Calculations on a surface Ru atom (bonded to 9 Ru, and to Cl and W of the adsorbate; 0.1 Å above the adsorbate-free surface's top heavy atom) beside reacted WOCl4 (split into Cl3OW (on Ru) and Cl (on Ru)) on bare Ru(0001) (coverage 0.99 per nm²) with PBEsol ΔSCF on r2SCAN+rVV10 geometries (remark: its lab check passed, but had no case like this; other products may be lower) yield a Ru 3d5/2 binding energy (referenced to the Fermi level, calibrated to one measured line) of 279.80 eV and a Ru 3d5/2 CLS relative to the substrate component of -0.19 eV.